Calculated properties

Compound	Symmetry	System	Method	Remark	Formation enthalpy [eV]
Sn$_7$SiGe$_8$	P1	neutral interstitial fluorine atom ($\mathrm{F_{i}}$), relative to the pure elements, supercell of 32 atoms	AM05	doubtful: it includes the strain energy of another functional's geometry	-2.5
KTlS	P2$_1$/m	neutral thallium on the potassium site ($\mathrm{Tl_{K}}$), relative to the pure elements, supercell of 36 atoms	HSE06	-	1.4
Ti$_2$MoRh$_9$	P4/mmm	neutral vacant titanium site ($\mathrm{Va_{Ti}}$), relative to the pure elements, supercell of 48 atoms	HSE06	doubtful: it includes the strain energy of another functional's geometry	5.5
Ba2IrAgC	P4/mmm	neutral Ba vacancy, 30-atom cell, from the pure elements	PBEsol	-	2.5
Ba$_6$PtAu$_2$Zn	R3	neutral platinum interstitial ($\mathrm{Pt_{i}}$), relative to the pure elements, supercell of 30 atoms	r²SCAN+SOC	doubtful: it includes the strain energy of another functional's geometry	-1.5
Ga8As5Sb3	Pmm2	neutral Ga vacancy (site 3 of 6), 32-atom cell, from the pure elements	r²SCAN	-	3.2
Zn$_2$SiGeP$_4$	I$\bar{4}$	neutral zinc on the germanium site ($\mathrm{Zn_{Ge}}$), relative to the pure elements, supercell of 40 atoms	HSE06	doubtful: it includes the strain energy of another functional's geometry	2.0
HgBr2	P-3m1	neutral Br interstitial, 27-atom cell, Br-rich	HSE06+D3(BJ)	doubtful: it includes the strain energy of another functional's geometry	1.4